a-InGaZnO₄ at a low density of 5.53 g/cm³, O atom (bonded to 1 In and 3 Zn; 2.79 Å from the defect) at an O vacancy holding one H (charge +1; as H on metal; the missing O was bonded to 3 Ga and 1 Zn; nearest metals Ga at 2.1 Å, Zn at 2.2 Å, Ga at 2.4 Å, Ga at 2.5 Å and Ga at 3.1 Å) | HSE06 on r²SCAN geometries (remark: such values missed their lab check; a learned potential made the glass; the structure isn't a minimum in HSE06) | oxygen-17 quadrupolar coupling C_Q: -2.23 MHz
amorphous SiO2 with 4.1 OH per nm², (cyclopentadienyl)tris(dimethylamido)hafnium adsorbed on a full inhibitor layer of trimethoxy(phenyl)silane (bound by SiPh(OMe)3 + H* → SiC8H11O2* + CH4O; 2.1 per nm²), 1.45 nm² cell, gas at 10 Pa | transition-state theory on r²SCAN+rVV10 (remark: not checked against measurements; one patch of a glass that a learned potential made; the slab has a lower form; with estimated vibrations) | log10 of the equilibrium fractional coverage of the molecular (non-dissociated) precursor state at 250 °C, ignoring its reactions: -8.6